DFT results

Crystal; Symmetry; System; Theory; Remark; Result
(001)-oriented CrBr2 surface; P42/mnm; 7.5 Å film; PBEsol; -; net magnetization 1.33 μB/atom
CsK2CoO2; I4/mmm; rubidium-on-cesium substitution, 1 in 5; r²SCAN+rVV10; -; "total magnetic moment per cell 10 μB; maximum atom-resolved spin moment 1.753 μB"
ordered AlP0.4Sb0.6; Imm2; -; MACE-MPA-0 (machine-learned potential); without LO-TO splitting; top zone-centre optical mode 387 cm^-1
ordered BaSi0.75Ge2.25; Cm; -; PBEsol; -; mean separation ⟨d⟩ between silicon and its 5 closest neighbors 2.652 angstrom
(010)-oriented Mg2HgSe3 surface; Cc; 19.1 Å film; MACE-MPA-0 (machine-learned potential); -; surface energy 0.29 J/m2
(110)-oriented Y3Rh2In surface; P4/mmm; 7.2 Å film; PBEsol; doubtful; electronic density of states near the Fermi level (within about 0.2 eV) 0.874 states/eV per atom
(11-20)-oriented SrCuAs surface; P-6m2; 6.2 Å film; r²SCAN; -; "average distance from each atom to its closest neighbor 2.570 angstrom; extent of the slab's atomic coordinates along the surface normal 4.364 angstrom; separation of the closest pair of atoms 2.313 angstrom"
Nb2InC MAX phase; P63/mmc; tin-on-indium substitution, 1 in 8; MACE-MPA-0 (machine-learned potential); -; substitution energy 0.08 eV
ordered In1.5Ga0.5S2Te; Cm; -; AM05; -; electronic density of states near the Fermi level (within about 0.4 eV) 0.097 states/eV per atom
CaLa6Te8; I4/mmm; neutral calcium-on-lanthanum antisite defect, 30-atom cell, from the pure elements; HSE06; doubtful: it includes the strain energy of another functional's geometry; E_f 0.13 eV
(010)-oriented In2AlAs2Sb surface; Cm; 8.6 Å film; HSE12; -; calculated bandgap energy 1.85 eV
(11-20)-oriented Co5Cu2 surface; R-3m; 4.9 Å film; LDA; -; E_vac − EF 4.44 eV
NaCuCdS2; P3m1; -; optB88-vdW; -; calculated highest occupied to lowest unoccupied eigenvalue gap 0.131 eV
ScInTe3; Cmc21; -; HSE03; -; electron effective mass 0.44 mₑ
(010)-oriented Ba2PtSi surface; Amm2; 7.5 Å film; r²SCAN; -; "average distance from each atom to its closest neighbor 2.754 angstrom; extent of the slab's atomic coordinates along the surface normal 5.364 angstrom; separation of the closest pair of atoms 2.341 angstrom"
(100)-oriented ordered Hg0.5Zn0.5Te surface; Pmn21; 4.4 Å film; HSE06; -; calculated bandgap energy 2.46 eV